TiSn2PtSe8 [P2/m]; rev-vdW-DF2; average DOS within approximately ±0.4 eV of the Fermi level: 0.330 states/eV per atom